Relaxed structures from a DFT study of SiCl4 adsorbed on Si-terminated MnP-type RhSi(011) (axes b < a < c) precovered with 20.2 Rh per nm²

They can include metastable forms and reference structures, such as a clean host or a free molecule. Learned potentials proposed many of the starting structures, and made any amorphous part.

A slab (Cl4Rh80Si49), relaxed in rev-vdW-DF2 with the first 48 atoms held:
133
Lattice="13.2151 0 0 -5.5688 11.9845 0 0 0 27.5" pbc="T T F"
Si 12.645 1.027 6
Si 5.431 1.414 6
Si 7.949 4.023 6
Si 0.735 4.41 6
Si 3.253 7.019 6
Si 9.255 7.406 6
Si -1.443 10.016 6
Si 4.559 10.403 6
Rh 10.353 0.718 6.726
Rh 1.421 2.201 6.726
Rh 5.657 3.714 6.726
Rh 9.94 5.197 6.726
Rh 0.961 6.71 6.726
Rh 5.244 8.194 6.726
Rh -3.735 9.707 6.726
Rh 0.548 11.19 6.726
Rh 3.475 0.243 6.992
Rh 7.711 1.756 6.992
Rh -1.221 3.239 6.992
Rh 3.015 4.752 6.992
Rh 7.298 6.235 6.992
Rh -1.681 7.748 6.992
Rh 2.602 9.231 6.992
Rh 6.838 10.744 6.992
Si 3.701 2.543 7.718
Si 9.702 2.93 7.718
Si -0.995 5.539 7.718
Si 5.006 5.926 7.718
Si 7.524 8.535 7.718
Si 0.31 8.922 7.718
Si 2.828 11.531 7.718
Si -4.386 11.918 7.718
Si 0.161 2.173 8.795
Si 6.162 2.559 8.795
Si 8.68 5.169 8.795
Si 1.466 5.556 8.795
Si 3.984 8.165 8.795
Si -3.23 8.552 8.795
Si -0.712 11.161 8.795
Si 5.289 11.548 8.795
Rh 6.848 0.35 9.521
Rh 11.084 1.863 9.521
Rh 2.152 3.346 9.521
Rh 6.388 4.859 9.521
Rh -2.544 6.343 9.521
Rh 1.692 7.856 9.521
Rh 5.975 9.339 9.521
Rh -3.004 10.852 9.521
Rh 4.231 1.409 9.77
Rh 8.45 2.93 9.773
Rh -0.467 4.405 9.772
Rh 3.755 5.926 9.771
Rh 8.051 7.398 9.77
Rh -0.941 8.922 9.77
Rh 3.355 10.399 9.774
Rh 7.577 11.921 9.766
Si 1.975 1.069 10.533
Si 4.396 3.734 10.55
Si 10.489 4.062 10.546
Si -0.297 6.732 10.546
Si 5.792 7.058 10.549
Si 8.226 9.723 10.535
Si 9.093 0.738 10.552
Si 1.093 10.055 10.551
Si 5.61 0.345 11.561
Si 11.586 0.729 11.573
Si 0.911 3.337 11.57
Si 6.894 3.723 11.565
Si 9.429 6.328 11.562
Si 2.205 6.724 11.563
Si 4.724 9.323 11.563
Si -2.488 9.719 11.567
Rh 3.308 0.062 12.29
Rh 7.629 1.544 12.302
Rh -1.385 3.047 12.288
Rh 2.916 4.535 12.29
Rh 7.141 6.056 12.29
Rh -1.77 7.532 12.29
Rh 2.441 9.054 12.289
Rh 6.737 10.521 12.264
Rh 0.613 1.043 12.425
Rh 0.241 5.491 12.449
Rh 4.92 2.491 12.462
Rh 9.139 4.025 12.453
Rh 4.444 7.03 12.46
Rh 8.757 8.49 12.456
Rh -0.256 10.029 12.465
Rh 4.073 11.49 12.468
Si -4.506 10.99 13.644
Si -1.756 5.029 13.73
Si 4.851 5.015 13.747
Si 2.917 1.987 13.784
Si 9.619 2.021 13.752
Si 0.157 8.023 13.756
Si 6.763 8.001 13.754
Si 2.069 11 13.751
Rh 5.718 0.271 13.936
Rh 6.783 3.778 13.946
Rh 9.537 6.258 13.941
Rh 2.087 6.781 13.945
Rh 4.848 9.264 13.949
Rh 11.539 0.753 13.982
Rh 1.002 3.245 13.956
Rh -2.618 9.76 13.978
Rh 7.705 1.61 15.112
Rh -1.345 3.163 15.12
Rh 2.974 4.62 15.148
Rh 6.917 10.539 15.099
Rh 3.438 0.122 15.178
Rh 0.694 0.781 15.163
Rh 4.807 2.349 15.216
Rh 9.043 3.85 15.224
Rh 0.102 5.338 15.227
Rh 7.23 6.13 15.161
Rh 4.338 6.847 15.238
Rh -1.715 7.612 15.177
Rh 8.642 8.323 15.249
Rh 2.532 9.141 15.166
Rh 3.933 11.346 15.227
Rh -0.363 9.843 15.269
Rh 5.43 4.632 16.131
Rh -2.371 5.365 16.143
Rh 0.747 7.618 16.129
Rh 6.168 8.334 16.133
Rh 1.465 11.354 16.129
Rh 10.105 1.649 16.188
Rh 2.415 2.368 16.22
Rh -3.826 10.546 16.238
Cl 11.317 0.382 18.22
Cl 0.757 2.492 18.25
Cl -4.318 11.099 18.528
Si -0.014 0.719 18.976
Cl -0.1 0.844 21.006

A slab (Cl4Rh80Si49), relaxed in rev-vdW-DF2 with the first 48 atoms held:
133
Lattice="13.2151 0 0 -5.5688 11.9845 0 0 0 27.5" pbc="T T F"
Si 12.645 1.027 6
Si 5.431 1.414 6
Si 7.949 4.023 6
Si 0.735 4.41 6
Si 3.253 7.019 6
Si 9.255 7.406 6
Si -1.443 10.016 6
Si 4.559 10.403 6
Rh 10.353 0.718 6.726
Rh 1.421 2.201 6.726
Rh 5.657 3.714 6.726
Rh 9.94 5.197 6.726
Rh 0.961 6.71 6.726
Rh 5.244 8.194 6.726
Rh -3.735 9.707 6.726
Rh 0.548 11.19 6.726
Rh 3.475 0.243 6.992
Rh 7.711 1.756 6.992
Rh -1.221 3.239 6.992
Rh 3.015 4.752 6.992
Rh 7.298 6.235 6.992
Rh -1.681 7.748 6.992
Rh 2.602 9.231 6.992
Rh 6.838 10.744 6.992
Si 3.701 2.543 7.718
Si 9.702 2.93 7.718
Si -0.995 5.539 7.718
Si 5.006 5.926 7.718
Si 7.524 8.535 7.718
Si 0.31 8.922 7.718
Si 2.828 11.531 7.718
Si -4.386 11.918 7.718
Si 0.161 2.173 8.795
Si 6.162 2.559 8.795
Si 8.68 5.169 8.795
Si 1.466 5.556 8.795
Si 3.984 8.165 8.795
Si -3.23 8.552 8.795
Si -0.712 11.161 8.795
Si 5.289 11.548 8.795
Rh 6.848 0.35 9.521
Rh 11.084 1.863 9.521
Rh 2.152 3.346 9.521
Rh 6.388 4.859 9.521
Rh -2.544 6.343 9.521
Rh 1.692 7.856 9.521
Rh 5.975 9.339 9.521
Rh -3.004 10.852 9.521
Rh 4.228 1.409 9.772
Rh 8.45 2.934 9.769
Rh -0.466 4.404 9.77
Rh 3.756 5.925 9.772
Rh 8.052 7.402 9.772
Rh -0.942 8.922 9.771
Rh 3.357 10.396 9.767
Rh 7.578 11.918 9.772
Si 9.096 0.739 10.535
Si 10.492 4.065 10.539
Si -0.298 6.73 10.546
Si 1.095 10.058 10.54
Si 1.969 1.065 10.554
Si 4.398 3.729 10.554
Si 5.792 7.058 10.55
Si 8.218 9.729 10.552
Si 5.604 0.34 11.565
Si 11.595 0.731 11.566
Si 0.911 3.333 11.561
Si 6.894 3.732 11.566
Si 9.428 6.338 11.563
Si 2.207 6.715 11.562
Si 4.737 9.321 11.566
Si -2.492 9.723 11.563
Rh 3.319 0.071 12.295
Rh 7.619 1.537 12.279
Rh -1.385 3.057 12.288
Rh 2.927 4.534 12.293
Rh 7.14 6.061 12.296
Rh -1.774 7.533 12.286
Rh 2.447 9.043 12.27
Rh 6.74 10.527 12.303
Rh 9.133 4.034 12.437
Rh 4.06 11.478 12.441
Rh 0.612 1.036 12.459
Rh 4.944 2.498 12.474
Rh 0.239 5.488 12.455
Rh 4.45 7.027 12.467
Rh 8.755 8.493 12.46
Rh -0.246 10.024 12.457
Si 9.56 2.028 13.709
Si -1.754 5.017 13.747
Si 0.151 8.002 13.745
Si 6.745 8.027 13.745
Si 2.055 10.985 13.707
Si 2.955 1.996 13.771
Si 4.867 5.01 13.751
Si -4.533 11.03 13.755
Rh 1.03 3.251 13.936
Rh 9.53 6.251 13.944
Rh 2.092 6.785 13.944
Rh -2.607 9.786 13.94
Rh 5.735 0.253 13.968
Rh 11.449 0.774 13.972
Rh 6.812 3.781 13.956
Rh 4.803 9.264 13.96
Rh 7.716 1.623 15.128
Rh 7.214 6.148 15.147
Rh 2.453 9.159 15.147
Rh 3.428 0.136 15.197
Rh -1.286 3.147 15.15
Rh 9.118 3.84 15.204
Rh 2.975 4.629 15.158
Rh 0.137 5.321 15.229
Rh 4.335 6.851 15.242
Rh -1.738 7.639 15.157
Rh 8.636 8.335 15.232
Rh -0.354 9.836 15.238
Rh 6.804 10.604 15.153
Rh 3.873 11.365 15.205
Rh 0.491 0.86 15.264
Rh 4.836 2.328 15.261
Rh 2.345 2.353 16.118
Rh 5.423 4.634 16.123
Rh -2.319 5.374 16.131
Rh 0.707 7.604 16.131
Rh 6.167 8.343 16.127
Rh -3.961 10.627 16.126
Rh 10.203 1.589 16.193
Rh 1.381 11.421 16.195
Cl 9.339 1.861 18.486
Cl 1.934 11.002 18.547
Cl 5.314 10.853 18.654
Si 3.681 11.905 19.223
Cl 9.109 0.042 21.247

A slab (Cl4Rh80Si49), relaxed in rev-vdW-DF2 with the first 48 atoms held:
133
Lattice="13.2151 0 0 -5.5688 11.9845 0 0 0 27.5" pbc="T T F"
Si 12.645 1.027 6
Si 5.431 1.414 6
Si 7.949 4.023 6
Si 0.735 4.41 6
Si 3.253 7.019 6
Si 9.255 7.406 6
Si -1.443 10.016 6
Si 4.559 10.403 6
Rh 10.353 0.718 6.726
Rh 1.421 2.201 6.726
Rh 5.657 3.714 6.726
Rh 9.94 5.197 6.726
Rh 0.961 6.71 6.726
Rh 5.244 8.194 6.726
Rh -3.735 9.707 6.726
Rh 0.548 11.19 6.726
Rh 3.475 0.243 6.992
Rh 7.711 1.756 6.992
Rh -1.221 3.239 6.992
Rh 3.015 4.752 6.992
Rh 7.298 6.235 6.992
Rh -1.681 7.748 6.992
Rh 2.602 9.231 6.992
Rh 6.838 10.744 6.992
Si 3.701 2.543 7.718
Si 9.702 2.93 7.718
Si -0.995 5.539 7.718
Si 5.006 5.926 7.718
Si 7.524 8.535 7.718
Si 0.31 8.922 7.718
Si 2.828 11.531 7.718
Si -4.386 11.918 7.718
Si 0.161 2.173 8.795
Si 6.162 2.559 8.795
Si 8.68 5.169 8.795
Si 1.466 5.556 8.795
Si 3.984 8.165 8.795
Si -3.23 8.552 8.795
Si -0.712 11.161 8.795
Si 5.289 11.548 8.795
Rh 6.848 0.35 9.521
Rh 11.084 1.863 9.521
Rh 2.152 3.346 9.521
Rh 6.388 4.859 9.521
Rh -2.544 6.343 9.521
Rh 1.692 7.856 9.521
Rh 5.975 9.339 9.521
Rh -3.004 10.852 9.521
Rh 4.226 1.409 9.772
Rh 8.449 2.931 9.767
Rh -0.464 4.405 9.769
Rh 3.756 5.927 9.772
Rh 8.052 7.4 9.772
Rh -0.942 8.924 9.77
Rh 3.356 10.396 9.771
Rh 7.579 11.918 9.772
Si 9.096 0.737 10.54
Si 4.396 3.733 10.55
Si 10.489 4.066 10.535
Si -0.298 6.734 10.539
Si 1.096 10.056 10.546
Si 1.965 1.065 10.554
Si 5.796 7.058 10.552
Si 8.219 9.725 10.554
Si 5.596 0.337 11.562
Si 11.599 0.731 11.564
Si 0.916 3.33 11.566
Si 6.893 3.729 11.566
Si 9.429 6.328 11.566
Si 2.211 6.726 11.563
Si 4.735 9.327 11.563
Si -2.494 9.721 11.561
Rh 3.315 0.071 12.293
Rh 7.606 1.535 12.27
Rh -1.38 3.062 12.278
Rh 2.924 4.535 12.296
Rh 7.143 6.054 12.302
Rh -1.777 7.522 12.288
Rh 2.447 9.055 12.286
Rh 6.748 10.53 12.295
Rh 9.135 4.024 12.441
Rh 0.246 5.489 12.437
Rh 0.618 1.041 12.474
Rh 4.933 2.502 12.467
Rh 4.449 7.023 12.459
Rh 8.765 8.481 12.459
Rh -0.256 10.019 12.455
Rh 4.061 11.49 12.457
Si 9.532 1.998 13.706
Si -1.753 5.031 13.708
Si 4.873 5.004 13.744
Si 0.156 8.013 13.747
Si 2.061 10.999 13.745
Si 2.929 2.03 13.751
Si 6.781 8.027 13.755
Si -4.568 11.011 13.771
Rh 5.708 0.262 13.944
Rh 2.09 6.782 13.944
Rh 4.84 9.249 13.94
Rh -2.619 9.794 13.936
Rh 11.464 0.814 13.967
Rh 0.995 3.277 13.956
Rh 6.814 3.765 13.96
Rh 9.528 6.214 13.973
Rh 7.709 1.59 15.147
Rh -1.344 3.188 15.127
Rh 2.971 4.638 15.147
Rh 3.379 0.154 15.158
Rh 4.823 2.323 15.242
Rh 9.111 3.806 15.205
Rh 0.076 5.393 15.204
Rh 7.185 6.144 15.153
Rh 4.356 6.849 15.232
Rh -1.737 7.649 15.15
Rh 2.527 9.133 15.156
Rh -0.365 9.857 15.229
Rh 6.76 10.657 15.197
Rh 3.937 11.313 15.238
Rh 0.509 0.872 15.26
Rh 8.655 8.298 15.264
Rh 2.354 2.376 16.122
Rh 5.403 4.614 16.126
Rh 0.718 7.651 16.131
Rh 6.174 8.376 16.126
Rh -3.988 10.608 16.118
Rh 1.465 11.335 16.131
Rh 10.212 1.569 16.194
Rh -2.423 5.428 16.194
Cl 9.607 1.892 18.547
Cl -1.804 4.756 18.485
Cl 8.047 4.894 18.664
Si 9.691 3.856 19.226
Cl 9.868 3.777 21.249

A slab (Cl4Rh80Si49), relaxed in rev-vdW-DF2 with the first 48 atoms held:
133
Lattice="13.2151 0 0 -5.5688 11.9845 0 0 0 27.5" pbc="T T F"
Si 12.645 1.027 6
Si 5.431 1.414 6
Si 7.949 4.023 6
Si 0.735 4.41 6
Si 3.253 7.019 6
Si 9.255 7.406 6
Si -1.443 10.016 6
Si 4.559 10.403 6
Rh 10.353 0.718 6.726
Rh 1.421 2.201 6.726
Rh 5.657 3.714 6.726
Rh 9.94 5.197 6.726
Rh 0.961 6.71 6.726
Rh 5.244 8.194 6.726
Rh -3.735 9.707 6.726
Rh 0.548 11.19 6.726
Rh 3.475 0.243 6.992
Rh 7.711 1.756 6.992
Rh -1.221 3.239 6.992
Rh 3.015 4.752 6.992
Rh 7.298 6.235 6.992
Rh -1.681 7.748 6.992
Rh 2.602 9.231 6.992
Rh 6.838 10.744 6.992
Si 3.701 2.543 7.718
Si 9.702 2.93 7.718
Si -0.995 5.539 7.718
Si 5.006 5.926 7.718
Si 7.524 8.535 7.718
Si 0.31 8.922 7.718
Si 2.828 11.531 7.718
Si -4.386 11.918 7.718
Si 0.161 2.173 8.795
Si 6.162 2.559 8.795
Si 8.68 5.169 8.795
Si 1.466 5.556 8.795
Si 3.984 8.165 8.795
Si -3.23 8.552 8.795
Si -0.712 11.161 8.795
Si 5.289 11.548 8.795
Rh 6.848 0.35 9.521
Rh 11.084 1.863 9.521
Rh 2.152 3.346 9.521
Rh 6.388 4.859 9.521
Rh -2.544 6.343 9.521
Rh 1.692 7.856 9.521
Rh 5.975 9.339 9.521
Rh -3.004 10.852 9.521
Rh 4.229 1.409 9.772
Rh 8.452 2.93 9.772
Rh -0.466 4.404 9.772
Rh 3.752 5.924 9.771
Rh 8.054 7.4 9.766
Rh -0.941 8.922 9.772
Rh 3.355 10.396 9.769
Rh 7.577 11.922 9.771
Si 9.096 0.734 10.546
Si 1.968 1.069 10.547
Si 10.492 4.062 10.548
Si -0.301 6.73 10.546
Si 5.788 7.063 10.535
Si 8.219 9.732 10.534
Si 4.396 3.735 10.552
Si 1.097 10.055 10.55
Si 5.601 0.333 11.562
Si 11.599 0.741 11.564
Si 0.916 3.34 11.565
Si 6.897 3.713 11.567
Si 9.428 6.316 11.573
Si 2.201 6.725 11.562
Si 4.732 9.334 11.565
Si -2.49 9.718 11.564
Rh 3.314 0.059 12.286
Rh 7.615 1.527 12.282
Rh -1.376 3.074 12.301
Rh 2.932 4.542 12.302
Rh 7.134 6.039 12.266
Rh -1.789 7.516 12.29
Rh 2.445 9.059 12.293
Rh 6.749 10.522 12.29
Rh 8.766 8.477 12.423
Rh 0.621 1.033 12.46
Rh 4.94 2.49 12.457
Rh 9.137 4.035 12.455
Rh 0.231 5.493 12.456
Rh 4.445 7.033 12.453
Rh -0.256 10.019 12.457
Rh 4.069 11.486 12.462
Si 6.74 8.045 13.645
Si 2.933 2.01 13.741
Si 9.548 2.006 13.731
Si 0.15 8.01 13.747
Si -1.79 5.07 13.759
Si 4.893 5.057 13.775
Si -4.538 11.011 13.758
Si 2.079 11.011 13.759
Rh 5.71 0.259 13.947
Rh 11.485 0.795 13.944
Rh 1.01 3.26 13.948
Rh 2.083 6.784 13.94
Rh 6.796 3.789 13.954
Rh 9.458 6.264 13.984
Rh 4.832 9.241 13.974
Rh -2.615 9.76 13.952
Rh -1.331 3.167 15.123
Rh 2.994 4.627 15.122
Rh 7.033 6.218 15.09
Rh -1.717 7.597 15.14
Rh 3.393 0.153 15.159
Rh 0.52 0.871 15.239
Rh 7.681 1.63 15.154
Rh 4.809 2.35 15.215
Rh 9.085 3.83 15.207
Rh 0.111 5.344 15.22
Rh 8.517 8.41 15.172
Rh 2.507 9.139 15.179
Rh -0.354 9.835 15.238
Rh 6.785 10.64 15.17
Rh 4.308 6.88 15.26
Rh 3.949 11.312 15.27
Rh 10.137 1.613 16.136
Rh 2.343 2.377 16.127
Rh 0.728 7.616 16.142
Rh -3.974 10.637 16.135
Rh 1.459 11.36 16.129
Rh 5.348 4.62 16.228
Rh -2.339 5.344 16.194
Rh 6.026 8.448 16.239
Cl 7.001 4.457 18.24
Cl 9.616 6.621 18.207
Cl 6.448 7.825 18.527
Si 7.742 6.243 18.967
Cl 7.833 6.108 20.996

A slab (Cl4Rh80Si49), relaxed in rev-vdW-DF2 with the first 48 atoms held:
133
Lattice="13.2151 0 0 -5.5688 11.9845 0 0 0 27.5" pbc="T T F"
Si 12.645 1.027 6
Si 5.431 1.414 6
Si 7.949 4.023 6
Si 0.735 4.41 6
Si 3.253 7.019 6
Si 9.255 7.406 6
Si -1.443 10.016 6
Si 4.559 10.403 6
Rh 10.353 0.718 6.726
Rh 1.421 2.201 6.726
Rh 5.657 3.714 6.726
Rh 9.94 5.197 6.726
Rh 0.961 6.71 6.726
Rh 5.244 8.194 6.726
Rh -3.735 9.707 6.726
Rh 0.548 11.19 6.726
Rh 3.475 0.243 6.992
Rh 7.711 1.756 6.992
Rh -1.221 3.239 6.992
Rh 3.015 4.752 6.992
Rh 7.298 6.235 6.992
Rh -1.681 7.748 6.992
Rh 2.602 9.231 6.992
Rh 6.838 10.744 6.992
Si 3.701 2.543 7.718
Si 9.702 2.93 7.718
Si -0.995 5.539 7.718
Si 5.006 5.926 7.718
Si 7.524 8.535 7.718
Si 0.31 8.922 7.718
Si 2.828 11.531 7.718
Si -4.386 11.918 7.718
Si 0.161 2.173 8.795
Si 6.162 2.559 8.795
Si 8.68 5.169 8.795
Si 1.466 5.556 8.795
Si 3.984 8.165 8.795
Si -3.23 8.552 8.795
Si -0.712 11.161 8.795
Si 5.289 11.548 8.795
Rh 6.848 0.35 9.521
Rh 11.084 1.863 9.521
Rh 2.152 3.346 9.521
Rh 6.388 4.859 9.521
Rh -2.544 6.343 9.521
Rh 1.692 7.856 9.521
Rh 5.975 9.339 9.521
Rh -3.004 10.852 9.521
Rh 4.232 1.409 9.769
Rh 8.452 2.931 9.772
Rh -0.468 4.404 9.772
Rh 3.754 5.928 9.77
Rh 8.052 7.4 9.771
Rh -0.94 8.922 9.772
Rh 3.354 10.398 9.772
Rh 7.577 11.919 9.767
Si 1.97 1.07 10.535
Si 4.398 3.738 10.539
Si 5.792 7.06 10.547
Si 8.223 9.725 10.54
Si 9.092 0.737 10.55
Si 10.492 4.062 10.552
Si -0.3 6.729 10.554
Si 1.093 10.054 10.554
Si 5.612 0.334 11.566
Si 11.589 0.734 11.567
Si 0.91 3.333 11.566
Si 6.908 3.731 11.563
Si 9.432 6.331 11.563
Si 2.202 6.725 11.562
Si 4.723 9.325 11.562
Si -2.489 9.72 11.565
Rh 3.316 0.067 12.278
Rh 7.62 1.539 12.296
Rh -1.376 3.059 12.303
Rh 2.92 4.526 12.288
Rh 7.143 6.06 12.286
Rh -1.77 7.535 12.295
Rh 2.442 9.06 12.293
Rh 6.733 10.524 12.27
Rh 0.616 1.028 12.442
Rh 4.943 2.493 12.437
Rh 9.146 4.028 12.46
Rh 0.246 5.486 12.459
Rh 4.44 7.024 12.455
Rh 8.758 8.495 12.458
Rh -0.254 10.03 12.474
Rh 4.061 11.491 12.467
Si 2.943 2.036 13.707
Si 9.569 2.009 13.745
Si 4.852 5.018 13.747
Si 6.757 8.003 13.745
Si -4.556 10.986 13.707
Si -1.738 5.032 13.755
Si 0.128 8.016 13.771
Si 2.057 11.02 13.751
Rh 6.786 3.787 13.944
Rh 9.537 6.254 13.94
Rh 2.078 6.799 13.936
Rh 4.835 9.251 13.944
Rh 5.691 0.281 13.956
Rh 11.51 0.77 13.96
Rh 1.009 3.219 13.973
Rh -2.623 9.803 13.968
Rh 3.351 0.193 15.126
Rh 7.667 1.644 15.147
Rh 6.836 10.579 15.148
Rh 0.592 0.811 15.205
Rh 4.772 2.398 15.204
Rh -1.334 3.149 15.153
Rh 9.052 3.854 15.232
Rh 2.959 4.655 15.151
Rh 7.224 6.138 15.157
Rh 4.331 6.862 15.23
Rh -1.758 7.662 15.197
Rh 8.633 8.319 15.238
Rh 2.507 9.143 15.158
Rh 3.951 11.312 15.243
Rh 0.136 5.302 15.265
Rh -0.362 9.861 15.261
Rh 10.099 1.618 16.126
Rh 5.415 4.656 16.131
Rh -2.345 5.381 16.127
Rh 0.709 7.613 16.118
Rh 6.162 8.34 16.132
Rh 1.481 11.365 16.123
Rh 2.274 2.433 16.193
Rh -3.876 10.56 16.195
Cl 2.896 1.761 18.482
Cl -4.494 10.891 18.546
Cl -0.466 1.919 18.673
Si 1.174 0.869 19.227
Cl 1.355 0.787 21.249
